Simulation summary

DFT (PBEsol) predicts that wurtzite AlN co-doped with Zn (16.7% of cation sites) and Hf (16.7% of cation sites) ((0001) growth plane, -1% biaxial strain, disorder represented by a single quasi-random Al32Zn8Hf8N48 supercell) (remark: not checked against measurements) has an ε⊥(0) relative to c at fixed strain of 9.98 and a static k value along c at fixed strain of 13.36. r2SCAN+rVV10 gives indium-doped wurtzite Al0.75Sc0.25N (12.5% of cation sites) (fully relaxed, single Al30Sc12In6N48 SQS) an ε⊥(0) relative to c at fixed strain of 9.47 and a static k value along c at fixed strain of 12.19.